1. a Se vacancy with added O near the interface of amorphous Al2O3 on monolayer WSe2, 1.6 Å into the monolayer WSe2 from interface 1: r²SCAN+rVV10 (remark: one site in one model; includes a wider rearrangement of the stack; an unsure charge correction; the same calculation in HSE06 missed its lab check) E(0/-2) − Ev, 1L-WSe2 1.35 eV